DFT results

Crystal	Space group	Functional	Formation energy [eV per atom]
magnesium chromium zirconium telluride MgCr2ZrTe5	P3m1	r²SCAN+rVV10	-0.72
europium nickel nitride EuNi3N3	R-3	r²SCAN+rVV10	-0.35